compound  space group  system  functional  remark  result
Ca3Zn  Pnma  (010) face, 14.9 Å film  DFT (PBEsol)  -  work function Φ 2.7 eV
CuPSe  Pnma  (001) face, 10.7 Å film  r2SCAN meta-GGA  -  average nearest-neighbor distance 2.210 Å; distance between the top and bottom atomic planes of the slab 9.855 Å; shortest interatomic distance 2.159 Å
AlTiSiN  P63mc  (11-20) face, 7.1 Å film  DFT (PBEsol)  doubtful: the cells may differ in a second way, such as a distortion that only some of them made, so their differences needn't come from the stated change  electronic density of states near the Fermi level (within about 0.2 eV) 0.469 states/eV per atom
K2TiFeO6  P4mm  -  r2SCAN meta-GGA  -  largest atomic spin magnetic moment 2.115 μB
NbW  Amm2  -  SOGGA  -  electronic density of states near the Fermi level (within about 0.2 eV) 0.655 states/eV per atom
TiSnS4  Imma  (110) face, 10.0 Å film  DFT-LDA  -  ionization potential (IP) 6.2 eV
α-HgS  -  substitutional Sn on the S site (SnS), 1 in 12  r²SCAN+D3(BJ)  -  a 4.183 Å; c-axis lattice parameter 9.578 Å; average nearest-neighbor distance at the 2-coordinate dopant site 2.676 Å; relative change in volume per atom 2.393 %
Hf3ZnGa3  C2/m  (001) face, 12.3 Å film  HSE06 hybrid DFT  -  theoretical band gap E_g 0.0 eV
Pd3Au2AgSn6  C2/m  -  DFT (PBEsol)  -  average volume per atom 21 A^3/atom
Sr2YAgSe4  P2/m  -  DFT (PBEsol)  -  harmonic mean of the directional hole effective masses 0.449 m_e; isotropic shear modulus μ (Hill approximation) 25.22 GPa; Young's modulus (Voigt–Reuss–Hill average) 65.75 GPa; highest zone-center phonon frequency of the computed cell 194.9 1/cm; Voigt-Reuss-Hill Poisson ratio ν_VRH 0.303; longitudinal wave velocity of the polycrystalline aggregate 4.056 km/s
MgCd2Zn2Se5  R3m  neutral Se vacancy (next to 1 Cd and 3 Mg), 40-atom cell, from the pure elements  PET-OMAD-S (machine-learned potential)  -  defect formation energy 3.2 eV
SrBi2O6  P-31m  substitutional Na on the Bi site (NaBi), 1 in 6  DFT (PBEsol)  -  M_tot per cell 4 μB; largest atomic spin magnetic moment 0.466 μB
Fe5GaAl4  P4/mmm  (110) surface, 8.1 Å film  DFT (PBEsol)  -  electronic density of states near the Fermi level (within about 0.2 eV) 0.928 states/eV per atom; spin polarization around the Fermi energy -57.32 %; largest atomic spin magnetic moment 2.042 μB
CoCuAl  P21/m  -  HSE06 hybrid DFT  -  net magnetic moment μ 0.6 μB per atom
CdZnTe2  P3m1  -  HSE06 hybrid DFT  -  average volume per atom 32 A^3/atom
TaVFe  P4/nbm  -  DFT (PBEsol)  -  formation energy -0.1 eV per atom